Computed values

Cd2SeSO8 in Amm2, biaxial ε∥ = -0.8%, (001) plane; HSE06@PBE; theoretical smallest direct gap: 4.170 eV
beta-quartz SiO2; PBE0@PBE; theoretical Eg: 8.2 eV [lab value: SiO2 (phase not stated): band gap = 9.0 eV (indirect)]